First-principles data

Tl<sub>2</sub>PbBr<sub>2</sub>I<sub>2</sub> in #12
functional: r²SCAN
remark: doubtful
hole effective mass m<sub>h</sub>* harmonically averaged over directions: 1.041 m0

CsKAg<sub>2</sub>Te<sub>2</sub> in #164
functional: r²SCAN+D3(BJ)
hole effective mass m<sub>h</sub>* harmonically averaged over directions: 0.190 m0

TlHgRhI<sub>6</sub> in #149
functional: WC
hole effective mass m<sub>h</sub>* harmonically averaged over directions: 0.698 m0

CsVCl<sub>6</sub> in #148
functional: LDA
hole effective mass m<sub>h</sub>* harmonically averaged over directions: 0.745 m0
G<sub>Hill</sub>: 9.27 GPa
isotropic Young's modulus in the Voigt–Reuss–Hill (VRH) scheme: 24.54 GPa
stiffness matrix element C11: 40.94 GPa
stiffness matrix element C12: 18.34 GPa

In<sub>3</sub>GaAl<sub>2</sub>Sb<sub>6</sub> in #25
functional: mBEEF
hole effective mass m<sub>h</sub>* harmonically averaged over directions: 0.074 m0

BeMg₃SeTeS₂ in Cm, no. 8
functional: PBEsol
hole effective mass m<sub>h</sub>* harmonically averaged over directions: 0.563 m0
G<sub>Hill</sub>: 18.74 GPa
isotropic Young's modulus in the Voigt–Reuss–Hill (VRH) scheme: 50.38 GPa
Γ-point frequency of the computational cell's topmost phonon branch: 497.4 cm^-1
mixing energy relative to BeMg<sub>3</sub>SeTe<sub>3</sub> and BeMg<sub>3</sub>SeS<sub>3</sub> in the Cm structure: -29.24 meV per atom
VRH Poisson's ratio: 0.345

K<sub>4</sub>BeBi<sub>2</sub> in #166
functional: r²SCAN
remark: doubtful
hole effective mass m<sub>h</sub>* harmonically averaged over directions: 1.596 m0

Ag2H6N2IBr in Pm
functional: r²SCAN+D3(BJ)
remark: doubtful
hole effective mass m<sub>h</sub>* harmonically averaged over directions: 1.811 m0